DFT results

At the HSE level, Al2AsP (P-4m2) shows a calculated Eg of 1.90 eV. At the HSE level, LiZn2AlSe4 (I-42m) shows a heat of formation of -1.05 eV per atom. At the r²SCAN level, the (010) surface plane of CaNiGa2 (Cmcm) (no spin) shows a γ_surf of 0.89 J/m2. According to r²SCAN, the (001) surface plane of Cu15Zn4In (P4/mmm) has a γ_surf of 1.21 J/m2. According to r²SCAN, MgAg5Zn4 (P4/mmm) has a B0 of 97 GPa. At the r²SCAN+U, with HSE06's ε∞ level, wolframite-type MnMoO4 (P2/c) shows a top of the phonon spectrum at Γ with the LO–TO correction applied of 874 cm⁻¹. At the r²SCAN+rVV10 level, the (0001) surface plane of InSnCl3 (R-3) (remark: about 0.6 eV more on a face of like energy) shows an EA (semi-local DFT) of 2.39 eV and a semilocal IP of 5.21 eV. According to r²SCAN+rVV10, the (11-1) surface of Bi23AuTe24Se24 (Cm) has a γ_surf of 0.36 J/m2. At the r²SCAN level, the (121) surface plane of Nb2CuSi2 (Immm) shows a WF of 4.34 eV. At the r²SCAN level, Ba8Sr7RuO2(O2)15 (P1) shows a B0 of 70 GPa. According to r²SCAN, the (100) surface plane of Sn2O3 (P21/c) has an ionization energy of 5.61 eV. According to G0W0@r²SCAN, bixbyite In2O3 (Ia-3) (start: r²SCAN) has a minimum direct band gap Eg (G0W0 on r2SCAN) of 2.90 eV and a difference between the direct and fundamental band gaps (G0W0 from r2SCAN) of 0.00 eV. Experiment gives it a band gap of 2.7 eV.